orthorhombic RuPbO3S (Amm2) by SevenNet-l3i5 (machine-learned potential) → lowest optical phonon at the zone centre (negative if imaginary) -31.44 cm⁻¹
rutile stannic oxide (P4_2/mnm) by r2SCAN meta-GGA → lowest optical phonon at the zone centre (negative if imaginary) 119.3 cm⁻¹
rhombohedral CoAuSe2 (R3m) by GGA-PBE → lowest optical phonon at the zone centre (negative if imaginary) 19.05 cm⁻¹
tetragonal ordered PbZr0.5Ti0.5O3 (P4/mmm) by SevenNet-l3i5 (machine-learned potential) → lowest optical phonon at the zone centre (negative if imaginary) -291.5 cm⁻¹
orthorhombic lead metastannate (PbSnO3) (Amm2) by GGA-PBE → lowest optical phonon at the zone centre (negative if imaginary) -54.81 cm⁻¹
rhombohedral La2RuBiO6 (R3) by SevenNet-0 (machine-learned potential) → lowest optical phonon at the zone centre (negative if imaginary) 80.35 cm⁻¹
hexagonal close-packed ruthenium metal by PET-OMat-S (machine-learned potential) → lowest optical phonon at the zone centre (negative if imaginary) 188.6 cm⁻¹
tetragonal zirconium oxide (ZrO2) (P4_2/nmc) by PET-OMat-S (machine-learned potential) → lowest optical phonon at the zone centre (negative if imaginary) 91.65 cm⁻¹
tetragonal La2CsCAs (P4mm) by PET-OMat-S (machine-learned potential) → lowest optical phonon at the zone centre (negative if imaginary) -123.3 cm⁻¹
rhombohedral AgAsO3 (R3m) by GGA-PBE → lowest optical phonon at the zone centre (negative if imaginary) -116.6 cm⁻¹
tetragonal calcium selenogallate (CaGa2Se4) (I-4) by GGA-PBEsol → lowest optical phonon at the zone centre (negative if imaginary) 71.94 cm⁻¹
rock-salt lanthanum monophosphide (Fm-3m), biaxially strained by +1.5% in the (001) plane by GGA-PBEsol → lowest optical phonon at the zone centre (negative if imaginary) 143.7 cm⁻¹
C40 chromium disilicide by SevenNet-0 (machine-learned potential) → lowest optical phonon at the zone centre (negative if imaginary) 119.0 cm⁻¹
hexagonal ordered W0.5Mo0.5N (P6_3/mmc), biaxially strained by -1.5% in the (0001) plane by PET-OMat-S (machine-learned potential) → lowest optical phonon at the zone centre (negative if imaginary) 77.84 cm⁻¹
SnSSe, 2D sheet, +1.2% equibiaxial in-plane strain by PET-MAD-S 1.6+D3(BJ) (machine-learned potential) → lowest optical phonon at the zone centre (negative if imaginary) 132.2 cm⁻¹
rhombohedral BiKO2 (R-3m) by MACE-MPA-0 (machine-learned potential) → lowest optical phonon at the zone centre (negative if imaginary) -74.93 cm⁻¹
rhombohedral MoNbTaP3 (R3) by SevenNet-0 (machine-learned potential) → lowest optical phonon at the zone centre (negative if imaginary) 87.06 cm⁻¹
trigonal Al2YScO6 (P-3m1) by MACE-MPA-0 (machine-learned potential) → lowest optical phonon at the zone centre (negative if imaginary) 120.7 cm⁻¹
AlB2-type vanadium diboride, uniaxial strain ε = +1.6% along [1-100] by PET-OMat-S (machine-learned potential) → lowest optical phonon at the zone centre (negative if imaginary) 438.9 cm⁻¹
zirconium chloronitride (ZrNCl), 2D sheet, ΔL/L0 = +1.5% along the in-plane direction orthogonal to a shortest lattice vector, other dimensions clamped by SevenNet-0 (machine-learned potential) → lowest optical phonon at the zone centre (negative if imaginary) 99.61 cm⁻¹
tetragonal Zr2HfSiO8 (P-4m2) by SevenNet-0 (machine-learned potential) → lowest optical phonon at the zone centre (negative if imaginary) -252.6 cm⁻¹
trigonal Zn6SeS2Te3 (P31m) by Stillinger-Weber (force field) → lowest optical phonon at the zone centre (negative if imaginary) 80.96 cm⁻¹
trigonal LiBSe2 (P3m1), +3% equibiaxial strain in (0001), other strain components zero by MACE-MPA-0 (machine-learned potential) → lowest optical phonon at the zone centre (negative if imaginary) 79.58 cm⁻¹
hcp magnesium metal (P6_3/mmc) by r2SCAN meta-GGA → lowest optical phonon at the zone centre (negative if imaginary) 137.1 cm⁻¹